Within DFT-r2SCAN, V6CrCo in Pm-3 is found to have a density of states at the Fermi energy of 0.91 per eV per atom.

RbLi2NbS4 in I-42m was studied in DFT-HSE06, where its theoretical smallest valence-to-conduction band separation at the same k-point equals 3.07 eV and its theoretical E_g^SOC equals 3.06 eV.

Cr2FeCo9 in P4/mmm was studied in DFT-r2SCAN, where its NN Co–Co separation equals 2.50 angstrom, its closest Cr–Co contact distance equals 2.50 angstrom and its closest Fe–Co contact distance equals 2.50 angstrom.

Y4SiTe3 in Cmmm was studied in DFT-HSE06, where its theoretical band-gap energy equals 0.0 eV.

Ba5Ga5Bi in P-6m2 was studied in DFT-r2SCAN, where its solar absorptance α_s (opaque) equals 49 %, its light transmittance τ_v of a 10 nm layer equals 28 %, its spectral width of the hyperbolic regime equals 0.00 eV and its ⟨ε_2^inter⟩ (800–2500 nm) equals 21.

Within r2SCAN + spin-orbit coupling, (C6H18N2)Cl2 in P-1 is found to have a spin splitting of the valence band of 0.00 meV, a linear-in-k valence-band spin-splitting parameter of 0.00 eV Å, a spin-splitting energy ΔE (CB) of 0.00 meV and a conduction-band spin-splitting coefficient α of 0.00 eV Å.

Within r2SCAN+rVV10, Ba4ZrAs4 in P42/nmc is found to have a C11 of 59.5 GPa, a C12 of 34.5 GPa, a C13 of 29.7 GPa, a C33 of 53.6 GPa, a C44 of 15.6 GPa and a C66 of 29.6 GPa.

Rh7Sn3B2 in Cmmm was studied in DFT-r2SCAN, where its 2p orbital population per B atom (occupied states) equals 2.3 and its occupied B 2p band center relative to the Fermi level equals -5.27 eV.